First-principles data

Sn2AuCu5 [Amm2], substitutional lead impurity at the tin site (site 2 of 2), doped with 25% lead by r2SCAN+SOC => DOS near EF (about ±0.4 eV) 0.272 states/eV per atom